Simulation summary

Q: What does r²SCAN+rVV10 give for a Ge atom (bonded to 4 Cl) of intact adsorbed GeCl4 on 0.25 ML O(hcp)/Ru(0001)-(2×2) (adsorbed at a surface density of 0.99 × 10¹⁴ per cm²) (remark: at best metastable, as a reacted form is lower)?
A: The shortest bond length Ge-Cl is 2.12 Å, the longest bond length Ge-Cl is 2.20 Å and the height above the adsorbate-free surface's top heavy atom is 2.7 Å.